{"formula": "CaNb6Sn6", "sg": "P6/mmm", "case": "Bi atom occupying a Sn lattice site (Bi_Sn) (site 2 of 3), site fraction 1/18", "xc": "MACE-MPA-0 (machine-learned potential)", "ΔE_sub [eV]": 0.70}
{"formula": "Al5Mo", "sg": "P6322", "case": "Nb atom occupying an Al lattice site (Nb_Al) (site 2 of 3), site fraction 1/40", "xc": "N12", "remark": "doubtful: it includes the strain energy of another functional's geometry", "ΔE_sub [eV]": 0.67}
{"formula": "Ba2O3Zn", "sg": "C2/c", "case": "Pd atom occupying a Zn lattice site (Pd_Zn), site fraction 1/4", "xc": "OFR2", "remark": "doubtful: it includes the strain energy of another functional's geometry", "ΔE_sub [eV]": 2.86}
{"formula": "Nb2W2Se7Te", "sg": "P1", "case": "S substituting for Se (site 3 of 7), 1 in 14", "xc": "HSE06+D3(BJ)", "remark": "doubtful: the cells may differ in a second way, such as a distortion that only some of them made, so their differences needn't come from the stated change", "ΔE_sub [eV]": -0.56}
{"formula": "NbSb4V", "sg": "Cm", "case": "W atom occupying a Nb lattice site (W_Nb), site fraction 1/6", "xc": "PET-MAD-S 1.6 (machine-learned potential)", "ΔE_sub [eV]": 1.59}
{"formula": "Cu2HgSnTe4", "sg": "I-42m", "case": "Lu atom occupying a Sn lattice site (Lu_Sn), site fraction 1/4", "xc": "GAM", "ΔE_sub [eV]": -0.71}
{"formula": "CdMg3S8Zn4", "sg": "P3m1", "case": "Ag atom occupying a Mg lattice site (Ag_Mg) (site 1 of 3), site fraction 1/9", "xc": "PET-OMat-S (machine-learned potential)", "ΔE_sub [eV]": 3.22}
{"formula": "rhombohedral perovskite potassium niobium oxide", "case": "S atom occupying an O lattice site (S_O), site fraction 1/21", "xc": "GGA-PBEsol", "remark": "doubtful: the cell isn't fully relaxed", "ΔE_sub [eV]": 3.80}
{"formula": "Au6MgZr", "sg": "C2/m", "case": "Ti atom occupying a Zr lattice site (Ti_Zr), site fraction 1/4", "xc": "GGA-PBEsol", "ΔE_sub [eV]": 0.69}
{"formula": "Pb3Se2SnTe2", "sg": "R3m", "case": "I atom occupying a Te lattice site (I_Te) (next to 6 Pb), site fraction 1/8", "xc": "MS2", "remark": "doubtful: it includes the strain energy of another functional's geometry", "ΔE_sub [eV]": 0.25}
{"formula": "MgSTe3Zn3", "sg": "Amm2", "case": "Br atom occupying a S lattice site (Br_S), site fraction 1/4", "xc": "r²SCAN", "ΔE_sub [eV]": 0.85}
{"formula": "MoSe8Ti2W", "sg": "Imm2", "case": "Pb atom occupying a Ti lattice site (Pb_Ti), site fraction 1/4", "xc": "rVV10", "ΔE_sub [eV]": 4.21}
{"formula": "triclinic copper(II) tungstate", "case": "Y atom occupying a W lattice site (Y_W), site fraction 1/4", "xc": "GGA-PBEsol", "remark": "not the ground state; doubtful", "ΔE_sub [eV]": 1.07}
{"formula": "Au", "sg": "Fm-3m", "case": "Y substituting for Au, 1 in 27", "xc": "GGA-PBEsol", "remark": "doubtful", "ΔE_sub [eV]": -2.35}
{"formula": "Hf2InNTi", "sg": "P4/mmm", "case": "Mo atom occupying a Ti lattice site (Mo_Ti), site fraction 1/6", "xc": "HSE", "remark": "doubtful: it includes the strain energy of another functional's geometry", "ΔE_sub [eV]": 1.03}
{"formula": "InMg2Ru", "sg": "P63/mmc", "case": "Cd atom occupying an In lattice site (Cd_In), site fraction 1/8", "xc": "GGA-PBEsol", "ΔE_sub [eV]": 0.56}